Relaxed structures from a DFT study of W on Al's site at the 1/2⟨110⟩ 60° dislocation in Al (Fm-3m)

They can include metastable forms and reference structures, such as a clean host or a free molecule. Learned potentials proposed many of the starting structures, and made any amorphous part.

The defect in the dipole's cell (Al629W), relaxed in PBEsol with the first 423 atoms held:
630
Lattice="43.3893 0 -0.7098 1.2841 27.7781 0.7352 0 0 8.5178" pbc="T T T"
Al 25.912 0.876 -0.267
Al 20.826 1.059 -0.305
Al 42.283 10.453 -0.291
Al 39.009 12.646 -0.262
Al 30.989 0.85 -0.162
Al 27.617 3.15 -0.191
Al 22.583 3.271 -0.233
Al 24.313 5.518 -0.17
Al 40.767 8.048 -0.192
Al 37.442 10.248 -0.186
Al 36.067 0.99 -0.058
Al 32.639 3.179 -0.118
Al 37.671 3.33 -0.068
Al 29.294 5.449 -0.14
Al 34.268 5.519 -0.109
Al 39.254 5.678 -0.104
Al 35.867 7.873 -0.133
Al 41.154 1.187 -0.003
Al 42.734 3.523 -0.03
Al 2.209 8.272 0.344
Al 3.698 10.674 0.251
Al 0.896 5.864 0.652
Al 35.736 26.431 0.666
Al 2.873 1.386 0.794
Al 4.491 3.717 0.83
Al 39.265 24.295 0.781
Al 44.328 24.488 0.819
Al 40.845 26.63 0.753
Al 41.233 19.77 0.943
Al 42.745 22.14 0.854
Al 8.019 1.49 0.991
Al 42.991 15.171 1.014
Al 39.718 17.365 1.043
Al 23.372 0.953 1.127
Al 18.273 1.177 1.109
Al 13.153 1.408 1.09
Al 9.747 3.768 1.118
Al 6.125 5.994 1.135
Al 41.42 12.756 1.096
Al 28.449 0.841 1.194
Al 25.104 3.194 1.203
Al 20.053 3.373 1.179
Al 14.944 3.61 1.175
Al 21.814 5.596 1.242
Al 43.195 8.152 1.166
Al 39.868 10.345 1.187
Al 33.527 0.907 1.316
Al 30.129 3.143 1.265
Al 35.153 3.246 1.332
Al 26.805 5.466 1.262
Al 31.78 5.468 1.298
Al 36.758 5.592 1.316
Al 16.768 5.804 1.251
Al 41.759 5.77 1.322
Al 11.492 6.012 1.274
Al 18.676 8.045 1.302
Al 38.322 7.954 1.264
Al 13.914 8.303 1.338
Al 38.609 1.086 1.392
Al 40.196 3.424 1.367
Al 9.278 8.399 1.398
Al 15.6 10.571 1.396
Al 10.841 10.766 1.463
Al 12.485 13.056 1.479
Al 14.131 15.335 1.505
Al 9.285 15.421 1.545
Al 15.8 17.611 1.541
Al 2.543 26.828 1.519
Al 4.59 8.361 1.597
Al 6.091 10.733 1.584
Al 7.673 13.087 1.55
Al 4.438 15.35 1.617
Al 1.169 17.57 1.647
Al 6.042 17.709 1.586
Al 10.927 17.733 1.557
Al 2.744 19.945 1.594
Al 12.593 20.028 1.586
Al 7.667 20.05 1.58
Al 4.342 22.299 1.57
Al 14.298 22.302 1.631
Al 9.317 22.37 1.6
Al 5.97 24.639 1.578
Al 7.621 26.969 1.622
Al 2.851 12.971 1.67
Al 16.026 24.549 1.694
Al 10.992 24.67 1.651
Al 12.698 26.944 1.728
Al 1.298 10.569 1.763
Al 17.784 26.762 1.766
Al 1.9 3.621 2.147
Al 38.295 26.529 2.14
Al 0.314 1.288 2.159
Al 3.465 5.945 2.217
Al 36.709 24.197 2.152
Al 41.802 24.394 2.223
Al 43.389 26.731 2.198
Al 5.437 1.463 2.298
Al 43.678 19.864 2.326
Al 40.24 22.048 2.268
Al 7.12 3.751 2.441
Al 43.83 12.869 2.449
Al 42.132 17.473 2.403
Al 20.826 1.059 2.534
Al 15.714 1.298 2.523
Al 10.59 1.477 2.476
Al 42.283 10.453 2.548
Al 40.58 15.061 2.495
Al 25.912 0.876 2.572
Al 27.617 3.15 2.649
Al 22.583 3.271 2.606
Al 17.508 3.488 2.596
Al 12.357 3.721 2.583
Al 40.767 8.048 2.648
Al 39.009 12.646 2.577
Al 30.989 0.85 2.677
Al 32.639 3.179 2.722
Al 29.294 5.449 2.7
Al 24.312 5.518 2.669
Al 34.268 5.519 2.73
Al 19.304 5.694 2.663
Al 39.254 5.678 2.736
Al 14.176 5.92 2.684
Al 8.78 6.023 2.666
Al 35.867 7.873 2.706
Al 16.274 8.166 2.736
Al 37.442 10.248 2.653
Al 36.067 0.99 2.781
Al 41.154 1.187 2.837
Al 37.671 3.33 2.771
Al 42.734 3.523 2.809
Al 11.592 8.408 2.785
Al 17.988 10.436 2.791
Al 13.221 10.698 2.846
Al 6.946 8.365 2.88
Al 8.466 10.761 2.934
Al 14.886 12.964 2.875
Al 10.078 13.096 2.929
Al 16.541 15.235 2.907
Al 11.711 15.399 2.942
Al 5.264 13.044 3.023
Al 6.861 15.402 2.995
Al 3.602 17.651 3.031
Al 8.484 17.739 2.988
Al 13.367 17.689 2.969
Al 5.204 20.01 3.003
Al 15.051 19.967 3.008
Al 10.131 20.057 3.002
Al 1.852 22.226 2.984
Al 6.83 22.35 3.002
Al 11.806 22.353 3.037
Al 3.457 24.572 2.968
Al 8.481 24.676 3.034
Al 5.082 26.911 2.983
Al 3.698 10.674 3.091
Al 2.017 15.271 3.087
Al 16.796 22.224 3.058
Al 18.557 24.448 3.121
Al 13.506 24.626 3.097
Al 10.161 26.978 3.105
Al 2.209 8.272 3.184
Al 20.337 26.644 3.191
Al 15.237 26.868 3.173
Al 0.896 5.864 3.491
Al 35.736 26.431 3.505
Al 2.873 1.386 3.633
Al 39.265 24.295 3.62
Al 40.845 26.63 3.592
Al 4.491 3.717 3.669
Al 42.745 22.14 3.694
Al 44.328 24.488 3.658
Al 8.019 1.49 3.83
Al 41.233 19.77 3.782
Al 18.273 1.177 3.948
Al 13.153 1.408 3.929
Al 41.42 12.756 3.935
Al 42.991 15.171 3.853
Al 39.718 17.365 3.882
Al 28.449 0.841 4.033
Al 23.372 0.953 3.966
Al 25.104 3.194 4.042
Al 20.053 3.373 4.018
Al 14.944 3.61 4.014
Al 9.747 3.768 3.958
Al 6.125 5.994 3.974
Al 43.195 8.152 4.005
Al 39.868 10.345 4.027
Al 30.129 3.143 4.105
Al 26.805 5.466 4.102
Al 31.78 5.468 4.137
Al 21.814 5.596 4.082
Al 16.768 5.804 4.09
Al 11.492 6.012 4.114
Al 18.676 8.045 4.142
Al 38.322 7.954 4.104
Al 33.527 0.907 4.155
Al 38.609 1.086 4.231
Al 35.153 3.246 4.171
Al 40.196 3.424 4.206
Al 36.758 5.592 4.155
Al 41.759 5.77 4.161
Al 13.914 8.303 4.177
Al 9.278 8.399 4.238
Al 15.6 10.571 4.235
Al 10.841 10.766 4.302
Al 12.485 13.056 4.318
Al 14.131 15.335 4.344
Al 4.59 8.361 4.436
Al 6.091 10.733 4.423
Al 7.673 13.087 4.389
Al 9.285 15.421 4.384
Al 15.8 17.611 4.38
Al 6.042 17.709 4.425
Al 10.927 17.733 4.397
Al 2.744 19.945 4.433
Al 12.593 20.028 4.425
Al 7.667 20.05 4.419
Al 4.342 22.299 4.409
Al 9.317 22.37 4.44
Al 5.97 24.639 4.417
Al 2.543 26.828 4.358
Al 2.851 12.971 4.509
Al 4.438 15.35 4.456
Al 1.169 17.57 4.487
Al 14.298 22.302 4.47
Al 16.026 24.549 4.533
Al 10.992 24.67 4.49
Al 7.621 26.969 4.461
Al 1.298 10.569 4.602
Al 17.784 26.762 4.605
Al 12.698 26.944 4.567
Al 0.314 1.288 4.998
Al 1.9 3.621 4.986
Al 36.709 24.197 4.991
Al 38.295 26.529 4.98
Al 43.389 26.731 5.037
Al 5.437 1.463 5.137
Al 3.465 5.945 5.056
Al 40.24 22.048 5.107
Al 41.802 24.394 5.062
Al 42.132 17.473 5.243
Al 43.678 19.864 5.165
Al 10.59 1.477 5.316
Al 7.12 3.751 5.281
Al 43.83 12.869 5.289
Al 40.58 15.061 5.334
Al 25.912 0.876 5.411
Al 20.826 1.059 5.374
Al 15.714 1.298 5.362
Al 22.583 3.271 5.445
Al 17.508 3.488 5.436
Al 12.357 3.721 5.422
Al 42.283 10.453 5.387
Al 39.009 12.646 5.417
Al 30.989 0.85 5.516
Al 27.617 3.15 5.488
Al 29.294 5.449 5.539
Al 24.312 5.518 5.508
Al 19.304 5.694 5.502
Al 14.176 5.92 5.523
Al 8.78 6.023 5.506
Al 35.867 7.873 5.545
Al 40.767 8.048 5.487
Al 37.442 10.248 5.493
Al 36.067 0.99 5.62
Al 32.639 3.179 5.561
Al 37.671 3.33 5.61
Al 42.734 3.523 5.648
Al 34.268 5.519 5.57
Al 39.254 5.678 5.575
Al 16.274 8.166 5.576
Al 11.592 8.408 5.624
Al 17.988 10.436 5.63
Al 41.154 1.187 5.676
Al 6.946 8.365 5.72
Al 13.221 10.698 5.685
Al 14.886 12.964 5.714
Al 16.541 15.235 5.746
Al 8.466 10.761 5.773
Al 10.078 13.096 5.768
Al 6.861 15.402 5.835
Al 11.711 15.399 5.781
Al 8.484 17.739 5.827
Al 13.367 17.689 5.809
Al 5.204 20.01 5.842
Al 15.051 19.967 5.847
Al 10.131 20.057 5.841
Al 1.852 22.226 5.823
Al 6.83 22.35 5.841
Al 3.457 24.572 5.807
Al 5.082 26.911 5.823
Al 3.698 10.674 5.93
Al 5.264 13.044 5.863
Al 2.017 15.271 5.926
Al 3.602 17.651 5.871
Al 16.796 22.224 5.897
Al 11.806 22.353 5.877
Al 13.506 24.626 5.936
Al 8.481 24.676 5.873
Al 10.161 26.978 5.945
Al 2.209 8.272 6.023
Al 18.557 24.448 5.96
Al 20.337 26.644 6.031
Al 15.237 26.868 6.012
Al 0.896 5.864 6.33
Al 35.736 26.431 6.344
Al 40.845 26.63 6.432
Al 2.873 1.386 6.472
Al 4.491 3.717 6.508
Al 42.745 22.14 6.533
Al 39.265 24.295 6.459
Al 44.328 24.488 6.497
Al 41.233 19.77 6.622
Al 8.019 1.49 6.669
Al 42.991 15.171 6.692
Al 39.718 17.365 6.722
Al 23.372 0.953 6.806
Al 18.273 1.177 6.787
Al 13.153 1.408 6.769
Al 9.747 3.768 6.797
Al 6.125 5.994 6.814
Al 43.195 8.152 6.845
Al 41.42 12.756 6.775
Al 28.449 0.841 6.873
Al 30.129 3.143 6.944
Al 25.104 3.194 6.882
Al 20.053 3.373 6.858
Al 14.944 3.61 6.853
Al 26.805 5.466 6.941
Al 21.814 5.596 6.921
Al 16.768 5.804 6.929
Al 38.322 7.954 6.943
Al 39.868 10.345 6.866
Al 33.527 0.907 6.995
Al 35.153 3.246 7.01
Al 40.196 3.424 7.046
Al 31.78 5.468 6.976
Al 36.758 5.592 6.995
Al 41.759 5.77 7
Al 11.493 6.012 6.953
Al 18.676 8.045 6.981
Al 13.914 8.303 7.016
Al 38.609 1.086 7.071
Al 9.278 8.399 7.077
Al 15.6 10.571 7.074
Al 10.841 10.766 7.142
Al 7.673 13.087 7.228
Al 12.485 13.056 7.157
Al 14.131 15.335 7.183
Al 9.285 15.421 7.223
Al 15.8 17.611 7.219
Al 10.927 17.733 7.236
Al 4.342 22.299 7.248
Al 2.543 26.828 7.197
Al 4.59 8.361 7.275
Al 6.091 10.733 7.262
Al 2.851 12.971 7.348
Al 4.438 15.35 7.295
Al 1.169 17.57 7.326
Al 6.042 17.709 7.265
Al 2.744 19.945 7.273
Al 12.593 20.028 7.264
Al 7.667 20.05 7.258
Al 14.298 22.302 7.31
Al 9.317 22.37 7.279
Al 5.97 24.639 7.256
Al 10.992 24.67 7.33
Al 7.621 26.969 7.301
Al 1.298 10.569 7.442
Al 16.026 24.549 7.372
Al 17.784 26.762 7.445
Al 12.698 26.944 7.406
Al 0.314 1.288 7.838
Al 1.9 3.621 7.826
Al 36.709 24.197 7.831
Al 38.295 26.529 7.819
Al 3.465 5.945 7.895
Al 40.24 22.048 7.947
Al 41.802 24.394 7.901
Al 43.389 26.731 7.876
Al 5.437 1.463 7.977
Al 43.678 19.864 8.005
Al 7.12 3.751 8.12
Al 43.83 12.869 8.128
Al 42.132 17.473 8.082
Al 15.714 1.298 8.202
Al 10.59 1.477 8.155
Al 40.58 15.061 8.174
Al 17.508 3.488 8.275
Al 12.357 3.721 8.262
Al 19.304 5.694 8.341
Al 8.78 6.023 8.345
Al 14.176 5.92 8.362
Al 16.274 8.166 8.415
Al 11.592 8.408 8.464
Al 17.988 10.436 8.47
Al 13.221 10.698 8.524
Al 6.946 8.365 8.559
Al 8.466 10.761 8.613
Al 14.886 12.964 8.553
Al 10.078 13.096 8.607
Al 16.541 15.235 8.586
Al 11.711 15.399 8.621
Al 13.367 17.689 8.648
Al 3.457 24.572 8.647
Al 5.264 13.044 8.702
Al 6.861 15.402 8.674
Al 3.602 17.651 8.71
Al 8.484 17.739 8.667
Al 5.204 20.01 8.681
Al 15.051 19.967 8.687
Al 10.131 20.057 8.68
Al 1.852 22.226 8.663
Al 16.796 22.224 8.737
Al 6.83 22.35 8.681
Al 11.806 22.353 8.716
Al 8.481 24.676 8.713
Al 5.082 26.911 8.662
Al 2.017 15.271 8.766
Al 18.557 24.448 8.8
Al 13.506 24.626 8.776
Al 10.161 26.978 8.784
Al 20.337 26.644 8.87
Al 15.237 26.868 8.852
Al 34.192 12.452 -0.155
Al 26.023 7.795 -0.126
Al 30.943 7.767 -0.119
Al 21.111 7.944 -0.125
Al 27.688 10.119 -0.096
Al 32.57 10.105 -0.123
Al 22.818 10.221 -0.078
Al 29.335 12.43 -0.083
Al 30.995 14.687 -0.093
Al 24.491 12.501 -0.045
Al 26.167 14.832 -0.022
Al 29.353 19.339 0.051
Al 27.038 21.762 0.187
Al 32.451 21.81 0.319
Al 28.827 24.02 0.335
Al 23.652 24.224 0.281
Al 25.458 26.411 0.372
Al 30.576 26.319 0.471
Al 34.111 24.092 0.637
Al 37.71 21.954 0.808
Al 38.173 14.949 1.142
Al 36.397 19.546 1.117
Al 36.6 12.543 1.216
Al 34.912 17.14 1.214
Al 28.479 7.765 1.295
Al 33.406 7.806 1.298
Al 23.564 7.86 1.291
Al 25.255 10.141 1.328
Al 30.123 10.084 1.311
Al 35.01 10.161 1.271
Al 31.769 12.401 1.308
Al 28.539 14.771 1.342
Al 33.372 14.751 1.283
Al 30.143 17.031 1.344
Al 20.395 10.323 1.354
Al 26.91 12.467 1.355
Al 22.076 12.601 1.389
Al 17.279 12.84 1.432
Al 23.758 14.878 1.421
Al 25.44 17.128 1.407
Al 31.662 19.431 1.414
Al 18.946 15.116 1.465
Al 20.641 17.391 1.507
Al 27.05 19.346 1.465
Al 22.34 19.675 1.57
Al 17.504 19.879 1.587
Al 29.784 21.773 1.609
Al 24.384 21.925 1.631
Al 19.298 22.127 1.638
Al 26.243 24.091 1.714
Al 21.095 24.339 1.704
Al 28.015 26.341 1.821
Al 22.896 26.527 1.778
Al 31.463 24.055 1.857
Al 33.162 26.348 2.004
Al 35.137 21.869 2.089
Al 38.805 19.667 2.424
Al 37.316 17.248 2.539
Al 35.766 14.845 2.637
Al 26.019 7.793 2.714
Al 30.941 7.771 2.72
Al 21.111 7.943 2.715
Al 27.687 10.091 2.738
Al 32.565 10.105 2.719
Al 34.181 12.457 2.686
Al 30.927 14.734 2.748
Al 32.516 17.07 2.717
Al 34.021 19.445 2.703
Al 22.814 10.213 2.757
Al 29.329 12.405 2.751
Al 24.477 12.479 2.792
Al 19.674 12.715 2.831
Al 26.12 14.744 2.834
Al 27.791 17.036 2.768
Al 21.341 14.994 2.862
Al 23.037 17.268 2.902
Al 18.226 17.508 2.946
Al 29.361 19.438 2.919
Al 24.747 19.511 2.938
Al 19.943 19.775 3
Al 27.063 21.776 3.031
Al 21.828 22.023 3.051
Al 23.66 24.218 3.127
Al 32.476 21.821 3.155
Al 28.835 24.043 3.174
Al 25.458 26.412 3.21
Al 30.582 26.322 3.309
Al 34.114 24.097 3.478
Al 37.709 21.956 3.648
Al 38.175 14.949 3.982
Al 36.403 19.547 3.958
Al 28.478 7.768 4.139
Al 33.407 7.806 4.137
Al 23.562 7.856 4.132
Al 35.008 10.164 4.109
Al 31.751 12.418 4.145
Al 36.596 12.545 4.053
Al 33.345 14.765 4.116
Al 34.915 17.137 4.052
Al 25.247 10.133 4.17
Al 30.124 10.086 4.151
Al 20.393 10.319 4.194
Al 26.903 12.409 4.198
Al 22.072 12.593 4.234
Al 28.516 14.751 4.218
Al 30.115 17.073 4.216
Al 17.284 12.84 4.272
Al 23.72 14.855 4.26
Al 18.947 15.117 4.307
Al 25.439 17.098 4.274
Al 20.641 17.391 4.346
Al 27.056 19.348 4.334
Al 31.698 19.445 4.252
Al 22.366 19.665 4.402
Al 17.502 19.88 4.425
Al 29.812 21.802 4.453
Al 24.416 21.896 4.457
Al 19.301 22.125 4.477
Al 21.098 24.338 4.541
Al 26.245 24.092 4.556
Al 22.893 26.53 4.617
Al 31.48 24.061 4.698
Al 28.017 26.338 4.662
Al 33.168 26.353 4.846
Al 35.14 21.872 4.932
Al 38.805 19.665 5.265
Al 37.315 17.247 5.379
Al 34.178 12.46 5.522
Al 35.765 14.845 5.469
Al 32.52 17.069 5.549
Al 34.029 19.449 5.548
Al 26.019 7.792 5.554
Al 30.94 7.769 5.561
Al 21.111 7.943 5.554
Al 27.687 10.087 5.586
Al 32.567 10.104 5.553
Al 22.814 10.215 5.603
Al 29.331 12.402 5.595
Al 24.477 12.478 5.635
Al 26.119 14.742 5.639
Al 30.922 14.742 5.603
Al 19.675 12.715 5.673
Al 21.344 14.995 5.71
Al 27.773 17.05 5.735
Al 23.04 17.268 5.741
Al 29.361 19.432 5.703
Al 18.226 17.508 5.786
Al 24.738 19.522 5.809
Al 19.945 19.774 5.832
Al 27.066 21.772 5.868
Al 21.822 22.029 5.886
Al 32.455 21.804 6
Al 28.84 24.033 6.018
Al 23.659 24.221 5.956
Al 30.583 26.322 6.15
Al 25.458 26.412 6.053
Al 34.107 24.093 6.318
Al 37.71 21.955 6.489
Al 38.173 14.949 6.819
Al 36.404 19.545 6.801
Al 35.009 10.162 6.948
Al 36.599 12.544 6.892
Al 33.369 14.755 6.948
Al 34.916 17.139 6.891
Al 28.479 7.763 6.98
Al 33.406 7.806 6.976
Al 23.566 7.86 6.971
Al 25.255 10.139 7.014
Al 30.124 10.08 6.994
Al 20.395 10.323 7.034
Al 31.767 12.401 6.98
Al 26.911 12.463 7.04
Al 22.077 12.601 7.077
Al 17.28 12.839 7.111
Al 28.536 14.776 7.086
Al 23.759 14.877 7.101
Al 18.947 15.117 7.149
Al 30.132 17.045 7.077
Al 31.665 19.423 7.093
Al 25.431 17.142 7.153
Al 20.643 17.39 7.185
Al 27.04 19.364 7.211
Al 22.339 19.681 7.238
Al 17.504 19.879 7.264
Al 29.756 21.746 7.309
Al 24.381 21.929 7.29
Al 19.297 22.128 7.315
Al 26.249 24.085 7.393
Al 21.093 24.342 7.38
Al 31.454 24.045 7.532
Al 28.017 26.336 7.503
Al 22.895 26.528 7.456
Al 33.159 26.344 7.685
Al 35.129 21.866 7.769
Al 38.807 19.667 8.105
Al 37.316 17.248 8.217
Al 35.768 14.841 8.311
Al 32.524 17.05 8.392
Al 34.009 19.443 8.382
Al 19.676 12.72 8.511
Al 21.361 15.001 8.546
W 27.801 17.064 8.505
Al 23.042 17.289 8.582
Al 18.225 17.508 8.626
Al 24.685 19.589 8.645
Al 19.94 19.779 8.675
Al 21.813 22.033 8.729
